r²SCAN gives In substituting for Si in FeSi$_{2}$ (iron silicide) [P4/mmm, tetragonal] (1 in every 16 substituted) an energy of substitution of 1.45 eV.

AM05 gives Mg substituting for Zn in Ru2ZnAl3 [P4/mmm] (1 in 4) (remark: doubtful: it includes the strain energy of another functional's geometry) an energy of substitution of 0.46 eV.

GGA-PBEsol gives Ni substituting for Fe in FePt$_{2}$Cu intermetallic [Pmmm, orthorhombic] (1 in every 8 substituted) an energy of substitution of 0.16 eV.

r²SCAN gives Al substituting for Ge (site 2 of 3) in Y$_{2}$Pt$_{3}$NiGe$_{4}$ (yttrium platinum nickel germanide) [C222, orthorhombic] (1 in every 12 substituted) an energy of substitution of -1.16 eV.

GGA-PBEsol predicts that Mn substituting for vanadium in TaV$_{2}$C$_{2}$ (tantalum vanadium carbide) [R-3m, rhombohedral] (1 in every 14 substituted) has an energy of substitution of 0.96 eV.

DFT-LDA gives In substituting for Ga (site 2 of 4) in AlGa$_{4}$P$_{3}$Sb$_{2}$ [Cm, monoclinic] (1 in every 12 substituted) (remark: doubtful: it includes the strain energy of another functional's geometry) an energy of substitution of 0.46 eV.

r2SCAN+rVV10 predicts that Ni substituting for Si in zinc-blende SiGe [F-43m, cubic] (1 in every 27 substituted) (remark: doubtful) has an energy of substitution of 1.07 eV.

SevenNet-l3i5+D3(BJ) (machine-learned potential) gives La substituting for Y (site 1 of 2) in Y3Sc2InN6 [C2/m] (1 in 9) an energy of substitution of 1.39 eV.

rev-vdW-DF2 gives Br substituting for C in GaMo$_{2}$C MAX phase [P6$_{3}$/mmc, hexagonal] (1 in every 8 substituted) (remark: doubtful: it includes the strain energy of another functional's geometry) an energy of substitution of 4.21 eV.

MACE-MPA-0+D3(BJ) (machine-learned potential) gives Se substituting for P in In$_{3}$NP$_{2}$ [Imm2, orthorhombic] (1 in every 10 substituted) an energy of substitution of -0.58 eV.

HSE predicts that Mo substituting for Mn in TiW2Mn [F-43m] (1 in 8) (remark: doubtful: it includes the strain energy of another functional's geometry) has an energy of substitution of -1.76 eV.

HSE gives Se substituting for P in Y$_{8}$As$_{4}$P$_{3}$S [R-3m, rhombohedral] (1 in every 6 substituted) an energy of substitution of -0.62 eV.